DFT results

Compound, Symmetry, Theory, Remark, Result
lead telluride (100) (Fm-3m) covered by Gd3NbO7(010) (Cmcm), -, r2SCAN+rVV10, -, W_sep 0.618 J m⁻²; closest atomic contact across the interface 2.18 Å; interface dipole barrier 0.236 eV
gallium nitride (110) (F-43m) with a boron nitride (110) (F-43m) overlayer, -, r2SCAN+rVV10 with HSE06 band edges, -, valence band offset of BN with respect to GaN 0.681 eV; conduction band offset of BN with respect to GaN 3.47 eV
R32 Ni3S2(01-12) on Cc BiScO3(010), -, r2SCAN+rVV10, -, closest atomic contact across the interface 1.87 Å; interface dipole barrier 1.00 eV
Pnma Ni2Si(101) on I4/m Ti5Se4(110), -, r2SCAN+rVV10, -, W_sep 1.82 J m⁻²; closest atomic contact across the interface 2.34 Å; contact potential difference (CPD) 1.35 eV
"La0.5Bi0.5Ga0.5Y0.5O3/potassium tantalate heterostructure, strained to KTaO3 (001)", -, a dielectric-dependent hybrid with spin–orbit coupling, -, valence band offset of La0.5Bi0.5Ga0.5Y0.5O3 with respect to KTaO3 0.939 eV; calculated bandgap of La0.5Bi0.5Ga0.5Y0.5O3 3.93 eV; calculated bandgap of KTaO3 3.77 eV
GeI2 on CdI2, -, r2SCAN+rVV10 with HSE06 band edges, -, conduction band offset of GeI2 with respect to CdI2 -0.0405 eV
Ni3Ge(100) (Pm-3m) covered by VRh3(100) (Pm-3m), -, r2SCAN+rVV10, -, W_sep 5.12 J m⁻²; closest atomic contact across the interface 2.32 Å; contact potential difference (CPD) -0.204 eV
vertical copper tungsten sulfide/platinum diselenide heterostructure of monolayers, -, r2SCAN+rVV10 with HSE06 band edges, -, conduction band offset of Cu2WS4 with respect to PtSe2 0.279 eV
magnesium oxide (100) (Fm-3m) covered by copper dialuminide (101) (I4/mcm), -, r2SCAN+rVV10, this method failed a lab check: work of separation, W_sep 0.717 J m⁻²
"barium stannate (110) (Pm-3m) with a Ba2NF(10-14) (R-3m) overlayer, fit 2", -, r2SCAN+rVV10 with HSE06 band edges, -, valence band offset of Ba2NF with respect to BaSnO3 2.33 eV; conduction band offset of Ba2NF with respect to BaSnO3 1.58 eV
Fm-3m ZrN(100) on Pnma AlO2H(100), -, r2SCAN+rVV10, -, closest atomic contact across the interface 1.69 Å; interface dipole barrier 0.182 eV
Ag3PSe4(010) (Pmn2_1) covered by Cs2Se3(110) (Cmc2_1), -, r2SCAN+rVV10, -, W_sep 0.358 J m⁻²; closest atomic contact across the interface 3.13 Å; interface dipole barrier -1.00 eV
Ta3Cu/zirconia, -, r2SCAN, a learned potential made the glass; this method failed a lab check: effective work function on HfO₂, "Φm,eff 4.03 eV"
molybdenum(110)/Hf-terminated strontium hafnate (010) stack, -, r2SCAN+rVV10 with HSE06 band edges, -, φBn 1.91 eV
Cu3ScSe3, R-3, r2SCAN, -, V/N 18.5 Å3/atom
amorphous Y0.6La0.4O1.5 on GaN, -, dielectric-dependent PBE0, a learned potential made the glass, calculated band gap of the dielectric 5.33 eV